Simulation summary

Compound & Symmetry & Case & Method & Remark & Result \\
\hline
bulk ZrF4 & C2/c & etch reaction ZrF4(s) + 3 Hacac(g) → ZrF(acac)3(g) + 3 HF(g) & ωB97M-V//r2SCAN+rVV10 & only r2SCAN+rVV10 has a lab check's verdict & overall reaction energy per atom removed 2.20 eV \\
splitting of adsorbed H$_{2}$ into 2 adsorbed hydrogen atoms on the silicon-terminated (112) face of tetragonal MoSi$_{2}$ already carrying 9.7 hydrogen atoms per square nanometer & - & slab cell with a surface area of 1.24 nm² & RPBE//rev-vdW-DF2 & not checked against measurements; the surface itself rearranges & ΔE of reaction with adsorbates at infinite separation 0.28 eV \\
m-hafnium oxide & - & Hf-site Ca, total magnetization (μB): 0 for q = 0, 1 for q = -1, metastable minimum for q = -1 & DD-r2SCAN & one charge is never the lowest (negative U); one vibration describes it poorly; from an extrapolated curve; such barriers missed their lab check, and real ones can be far lower & Marcus barrier height for electron trapping at the defect with charge 0 0.08 eV \\
one neon atom on free-standing single-layer hexagonal BN containing a single boron vacancy & - & - & transition-state theory on HSE06-D3(BJ) on r2SCAN+rVV10 geometries & not checked against measurements; rough, by a factor of ten or more; no tunnelling & decadic logarithm of the sheet penetration rate (s⁻¹ per opening, from free gas at 1 bar, 25 °C) -46.7; decadic logarithm of the sheet penetration rate (s⁻¹ per opening, from free gas at 1 bar, 400 °C) -17.3 \\
Cl-covered Si(111) & - & reaction SiH4(g) + Cl* → H* + SiH3Cl(g) (exchange with a surface group; the two bonds swap partners) at a surface Si atom, in-plane supercell area 1.15 nm² & transition-state theory on RPBE//r2SCAN+rVV10 & not checked against measurements & log10 of the rate in s⁻¹ per unoccupied site for gas-phase reactant at 1 Torr crossing the barrier at 400 °C -17.9; log10 of the rate in s⁻¹ per unoccupied site for gas-phase reactant at 1 Torr crossing the barrier at 600 °C -13.2; log10 of the rate in s⁻¹ per unoccupied site for gas-phase reactant at 1 Torr crossing the barrier at 800 °C -10.2; log10 of the rate in s⁻¹ per unoccupied site for gas-phase reactant at 1 Torr crossing the barrier at 1000 °C -8.2 \\
ferroelectric orthorhombic (Pca2_1) Hf$_{0.5}$Zr$_{0.5}$O$_{2}$(001) sandwiched between TiN(110) electrodes under short-circuit conditions & - & 8 cation planes thick, ordered alloy, rock-salt TiN strained to fit the film, abrupt single-domain model, polarization counted from cubic fluorite, planes counted from the interface that the polarization points away from & r2SCAN+rVV10 & not checked against measurements & local density of states at the Fermi energy in cation plane 1 0.039 per eV per cation; local density of states at the Fermi energy in cation plane 2 0.0020 per eV per cation; local density of states at the Fermi energy in cation plane 3 0.00017 per eV per cation; local density of states at the Fermi energy in cation plane 4 2.2e-05 per eV per cation; local density of states at the Fermi energy in cation plane 5 8.1e-05 per eV per cation; local density of states at the Fermi energy in cation plane 6 0.00092 per eV per cation \\
the gas-phase dissociation SiCl3(O2CH)⁻ → SiCl3⁻ + O2CH & - & - & ωB97M-V//ωB97X-D3(BJ) & not checked against measurements & energy change on dissociation at 0 K 2.83 eV \\
single gas-phase pair of neutral Mo and Ba atoms & - & lowest-lying state found, central collision (b = 0), energy in the centre-of-mass frame & scalar-relativistic LDA & not checked against measurements & r$_{min}$ at 1 eV 1.947 Å; r$_{min}$ at 3 eV 1.862 Å; r$_{min}$ at 10 eV 1.699 Å; r$_{min}$ at 30 eV 1.495 Å; r$_{min}$ at 100 eV 1.227 Å; r$_{min}$ at 300 eV 0.970 Å \\
bare GaN(10-10) & - & etch step (*N)2(*NH)GaCl → the surface without it + GaCl(g) (GaCl leaving; once the site has reacted with 1 HCl), 0.99 nm² cell & HSE06-D3(BJ)//r2SCAN+rVV10 & not checked against measurements & reaction energy (products separated) 7.21 eV; desorption energy of the gas-phase product 3.55 eV \\
gas-phase dissociative ionization e⁻ + AlH(NMe2)2 → Al(NMe2)2 + H⁺ + 2 e⁻ & - & - & PBE0-D3(BJ)//ωB97X-D3(BJ) & not checked against measurements & thermochemical threshold E$_{th}$(0 K) 17.14 eV \\
IGZO & P2/m & vacancy on the Zn sublattice adjacent to a vacancy on the Zn sublattice, Ga and Zn ordered in rows, charge -1, spin 1/2, about C1 symmetry, nucleus: In with 6 O at 2.08 to 2.27 Å, 2.27 Å from the atom with the most spin & r2SCAN on HSE06 geometries & - & C$_{Q}$(¹¹⁵In) -196 MHz; spin density integrated over the atom's Voronoi cell 0.001 electrons \\
gaseous V(NtBu)Br3 & - & - & PBE0-D3(BJ) & - & electric dipole moment 4.02 D; energy of the highest-lying occupied molecular orbital -7.89 eV; calculated ε$_{LUMO}$ − ε$_{HOMO}$ 4.56 eV; E$_{ZPVE}$ 341.4 kJ/mol; absolute entropy at 298 K (standard state) 490 J/(mol K); wavenumber of the strongest IR-active mode in the harmonic approximation 1319 cm^-1 \\
gaseous NiCp2 & - & name: bis(cyclopentadienyl)nickel & ωB97M-V//ωB97X-D3(BJ) & - & C 2p character of the orbital vacated on vertical ionization 73 %; Ni 3d character of the orbital vacated on vertical ionization 26 %; r$_{rms}$ (ionized orbital, vertical ionization) 2.1 Å \\
gas-phase dissociation GaCl2(dmp)⁻ (rearranged) → GaCl(dmp)⁻ + Cl & - & dmp: 3-dimethylaminopropyl & ωB97M-V//ωB97X-D3(BJ) & not checked against measurements & energy change on dissociation at 0 K 3.46 eV \\
SiH$_{3}$* on Ni/Si-terminated NiSi(111) & - & slab cell with a surface area of 1.16 nm² & r2SCAN+rVV10//rev-vdW-DF2 & not checked against measurements & adlayer formation energy per adsorbate at 0.9/nm², with gaseous SiH$_{4}$ and H$_{2}$ as reference states -0.97 eV; adlayer formation energy per adsorbate at 2.6/nm², with gaseous SiH$_{4}$ and H$_{2}$ as reference states -0.99 eV; adlayer formation energy per adsorbate at 3.5/nm², with gaseous SiH$_{4}$ and H$_{2}$ as reference states -0.94 eV; adlayer formation energy per adsorbate at 4.3/nm², with gaseous SiH$_{4}$ and H$_{2}$ as reference states -0.89 eV; adlayer formation energy per adsorbate at 5.2/nm², with gaseous SiH$_{4}$ and H$_{2}$ as reference states -0.81 eV; adlayer formation energy per adsorbate at 6.0/nm², with gaseous SiH$_{4}$ and H$_{2}$ as reference states -0.71 eV \\
a 5-atom Mo cluster on bare TiN(111), ending in Ti & - & unreacted with the surface & PBEsol & the same calculation in r2SCAN+rVV10 missed its lab check; includes a change of the slab's own moment; the slab's magnetism may be an artefact & energy of the heaped or upright form less the flat-lying form 1.27 eV \\
elementary step cyclo[CH$_{2}$CH$_{2}$CHCHCH]* → c-C5H6* + H* on the aluminum-terminated RuAl(100) surface & - & - & optB88-vdW//rev-vdW-DF2 & the same calculation in rev-vdW-DF2 missed its lab check & barrier height from the adsorbed reactant to the transition state 1.23 eV \\
the gas-phase dissociative ionization e⁻ + HOCO → CO + OH⁺ + 2 e⁻ & - & parent molecule: hydroxyformyl radical & B2GP-PLYP-D3(BJ)//ωB97X-D3(BJ) & not checked against measurements & thermochemical threshold E$_{th}$(0 K) 14.00 eV \\
B-Nb2O5 & C2/c & Y on Nb's site, with the pure elements as reservoirs & r2SCAN with HSE06 band edges & not checked against measurements & midgap formation energy 0.96 eV; energetically most favorable charge state, Fermi level halfway between VBM and CBM -2 e \\
F-43m SiGe host with antimony incorporated at 3.7% of the germanium lattice positions (8.7×10²⁰ cm⁻³) & - & ordered-alloy model without spin-orbit coupling, periodic arrangement of neutral dopant atoms, undoped bulk r2SCAN cell dimensions & TASK on r2SCAN geometries & not checked against measurements & undoped-host L-valley offset E$_{L}$ − E$_{c}$ 0.541 eV; change in L-valley energy upon doping, measured from the conduction band edge 0.026 eV \\
monoclinic zirconia & P2$_{1}$/c & Zr-site Mg, charge -1, spin 1/2, about C1 symmetry, nucleus: O with 3 Zr at 2.03 to 2.18 Å, 2.87 Å from the atom with the most spin & HSE06 & this charge is never the stable one & integrated p spin density inside the atomic PAW sphere 0.027 electrons \\
8-formula-unit SrTiO$_{3}$ perovskite supercell with 1 Na substituted for Sr and 1 F for O & - & minimum-energy configuration among those sampled, fully optimized, Cm symmetry, a ≤ b ≤ c in pseudocubic notation & LDA & not checked against measurements; the cell is polar, so this may be a frozen ferroelectric's response; omits the quantum motion that keeps real SrTiO3 non-polar; includes local shifts around the defects & polarization estimated from nominal ionic charges 9.6 μC cm⁻² \\
bare W(110) surface & - & (cyclopentadienyl)tris(dimethylamido)hafnium adsorbed on a full inhibitor layer of trimethoxy(propyl)silane (bound by Si(nPr)(OMe)3 → SiC5H13O2* + CH2O* + ½ H2; 2.0 per nm²), less one molecule per cell,, surface cell area 1.48 nm², p = 10 Pa & transition-state theory on optB88-vdW//r2SCAN+rVV10 & not checked against measurements; the reference layer relaxed to a lower form; with estimated vibrations & log10 θ$_{mol}$,eq (fractional, non-reactive) at 250 °C -3.2 \\
the gas-phase dissociation CH2FCHF2⁻ (in loosely held pieces) → CH2FCHF + F⁻ & - & parent molecule: 1,1,2-trifluoroethane & ωB97M-V//ωB97X-D3(BJ) & not checked against measurements; the ion is at best metastable & energy change on dissociation at 0 K 1.26 eV \\